Calculated properties

Q: What does DFT-PBEsol give for barium metaniobate (C2/m)?
A: The Debye temperature derived from elastic moduli is 380.2 K.

Q: What does DFT-HSE06 give for Ga1 In2 P2 Sb1 (P3m1)?
A: The Debye temperature derived from elastic moduli is 276.7 K.

Task: estimate the DFT-PBEsol result for Mo1 P2 V1 (Pmc2$_1$).
Answer: Debye temperature derived from elastic moduli 617.3 K

Task: estimate the DFT-PBEsol result for C2 Hg1 O6 Sr1 (R$\bar{3}$).
Answer: Debye temperature derived from elastic moduli 240.7 K

Task: estimate the DFT-HSE06 result for Lu2ZnTiO6 (R-3).
Answer: Debye temperature derived from elastic moduli 417.7 K

Task: estimate the DFT-PBEsol result for Cs3 Nb1 Se3 Te1 (R3m).
Answer: Debye temperature derived from elastic moduli 110.1 K

Q: What does DFT-PBEsol give for Hf3 Sn2 Ti1 (Fmm2)?
A: The Debye temperature derived from elastic moduli is 293.3 K.

Task: estimate the DFT-r2SCAN result for O6 Si2 Zr1 (P$\bar{3}$1m).
Answer: Debye temperature derived from elastic moduli 885.0 K

Task: estimate the DFT-PBEsol result for Pb6 Se1 Te5 (C2/m).
Answer: Debye temperature derived from elastic moduli 187.1 K

Q: What does PET-MAD-S 1.6 (machine-learned potential) give for Br1 Cd1 Cs2 (Cmcm)?
A: The Debye temperature derived from elastic moduli is 103.0 K.

Q: What does PET-OMAD-S (machine-learned potential) give for K2C4N4IBr (C2/m)?
A: The Debye temperature derived from elastic moduli is 144.4 K.

Q: What does DFT-PBEsol give for Ag2 Cu1 Zr1 (I4/mmm)?
A: The Debye temperature derived from elastic moduli is 246.2 K.

Q: What does PET-MAD-S 1.6 (machine-learned potential) give for Al1 Ga3 In2 Sb6 (Pmm2)?
A: The Debye temperature derived from elastic moduli is 229.2 K.

Q: What does DFT-PBEsol give for K2CuAuO4 (Amm2)?
A: The Debye temperature derived from elastic moduli is 236.8 K.

Task: estimate the DFT-HSE06 result for La4GePTe2 (P2/m).
Answer: Debye temperature derived from elastic moduli 259.4 K

Q: What does DFT-PBEsol give for Si13C (I-4m2)?
A: The Debye temperature derived from elastic moduli is 634.8 K.

Task: estimate the DFT-HSE06 result for Pd2 Pt1 Sc1 (P4/mmm).
Answer: Debye temperature derived from elastic moduli 329.9 K

Task: estimate the PET-OMAD-S (machine-learned potential) result for Al5 P3 Sb2 (Imm2).
Answer: Debye temperature derived from elastic moduli 368.5 K

Task: estimate the DFT-PBEsol result for Ga1 Mg2 Ti1 (P4/mmm).
Answer: Debye temperature derived from elastic moduli 451.2 K

Task: estimate the BEEF-vdW result for Cd1 K2 S4 Si1 (I$\bar{4}$2m).
Answer: Debye temperature derived from elastic moduli 238.3 K

Task: estimate the PET-OMAD-S (machine-learned potential) result for Pt1 Si1 Ti1 (P$\bar{6}$2m).
Answer: Debye temperature derived from elastic moduli 393.9 K

Q: What does DFT-PBEsol give for Be2 Mg3 Se5 (R3m)?
A: The Debye temperature derived from elastic moduli is 273.6 K.

Q: What does DFT-PBEsol give for Na1 S2 Sc1 (R3m)?
A: The Debye temperature derived from elastic moduli is 398.8 K.

Task: estimate the HSEsol result for Cs1 Li1 Mn1 Te2 (I$\bar{4}$m2) (remark: not the ground state).
Answer: Debye temperature derived from elastic moduli 175.4 K